Task: estimate the optB86b-vdW result for the Mg_Se× defect (next to 1 Mg and 3 Zn) in Mg3Zn3S4Se2 [Cm] (36-atom supercell, elemental reference states) (remark: doubtful: it includes the strain energy of another functional's geometry).
Answer: defect formation enthalpy ΔHf 4.00 eV

Q: What does PBEsol give for the (010) surface of Sr2HfPbO6 [P21/c] (8.8 Å film)?
A: The electron affinity is 4.55 eV.

Task: estimate the PBEsol result for the In_Pd defect in SrRhPdP2 [I-4m2] (1 out of 5).
Answer: substitution energy 1.93 eV

Task: estimate the r2SCAN result for Ba2Au2SnAs [P-6m2] (remark: doubtful).
Answer: average DOS within approximately ±0.4 eV of the Fermi level 0.425 states/eV per atom

Q: What does r2SCAN+D3(BJ) give for the (11-20) surface plane of InGaNAs [R3m] (9.3 Å thick film)?
A: The surface formation energy is 0.37 J/m^2.

Q: What does r2SCAN give for Zn substituting for Ag (next to 5 Ag and 7 Pt) in Pt7Ag5 [P2/m] (1 in 10)?
A: The unit-cell edge length a is 6.293 angstrom, the unit-cell parameter b is 3.970 angstrom, the lattice parameter c is 7.996 angstrom, the mean dopant–neighbour distance over the 12 closest atoms is 2.796 angstrom and the atomic volume change ΔΩ/Ω0 is -0.842 %.

Q: What does MACE-MPA-0 (machine-learned potential) give for Sr3Au2Sn2Pb2 [Cm]?
A: The average volume per atom is 30.4 Å3/atom.

Task: estimate the HSE06 result for the (100) surface plane of Cd2Zn3S2Se3 [Imm2] (6.0 Å thick film).
Answer: electron affinity 3.61 eV